Simulation summary

Crystal  Symmetry  Theory  Remark  Result
HfMoN2O2  C2/m  PET-OMAD-S (machine-learned potential)  -  lowest zone-center optical phonon frequency (negative if imaginary) -117.0 cm⁻¹
monoclinic PdFeAs2Se2  P21  DFT (PBE)  doubtful: the gap is so narrow that the bands may be inverted  hole conductivity effective mass (directional harmonic mean) 0.576 m0